Computed values

compound, system, theory, remark, result
pristine TiN(100), "inhibitor layer of acetylacetone (enol) (bound by Hacac → C5H7O2* + ½ H2), slab cell with a surface area of 1.78 nm²", optB88-vdW//r2SCAN+rVV10, r2SCAN+rVV10 missed its lab check on layers' densities and losses; its electronic state is in doubt, "ΔE per molecule added, θ = 0 → 0.6 nm⁻² -2.12 eV; ΔE per molecule added, θ = 0.6 → 1.1 nm⁻² -2.32 eV; ΔE per molecule added, θ = 1.1 → 1.7 nm⁻² -2.43 eV; ΔE per molecule added, θ = 1.7 → 2.2 nm⁻² -2.41 eV; ΔE per molecule added, θ = 2.2 → 2.8 nm⁻² -2.37 eV; ΔE per molecule added, θ = 2.8 → 3.4 nm⁻² -1.87 eV"
bare Mo(110) substrate, "ordered monolayer of the thiol C4H10S (R-SH → RS* + ½ H2, R = butyl)", rev-vdW-DF2, "not checked against measurements; a small difference, which magnifies errors", reaction energy per additional molecule as coverage goes from 3.58 to 4.09 nm⁻² (negative if favourable) -2.4 eV; reaction energy per additional molecule as coverage goes from 4.09 to 4.77 nm⁻² (negative if favourable) -2.2 eV
clean copper (111) surface, "inhibitor layer of benzaldehyde (bound by benzaldehyde → C7H5O* + ½ H2), slab cell with a surface area of 1.48 nm²", rev-vdW-DF2//r2SCAN+rVV10, r2SCAN+rVV10 missed its lab check on layers' densities and losses; the full layer is unfavourable at 200 °C and 100 Pa; this layer may not form, "ΔE per molecule added, θ = 4 → 4.7 nm⁻² 0.32 eV; ΔE per molecule added, θ = 4.7 → 5.4 nm⁻² 2.01 eV"
bare W(110) substrate, "ordered monolayer of the phosphonic acid C6H7O3P (R-PO(OH)2 → RPO3H* + ½ H2, R = phenyl)", rev-vdW-DF2, "not checked against measurements; a small difference, which magnifies errors", reaction energy per additional molecule as coverage goes from 3.54 to 4.04 nm⁻² (negative if favourable) -3.3 eV; reaction energy per additional molecule as coverage goes from 4.04 to 4.72 nm⁻² (negative if favourable) -4.2 eV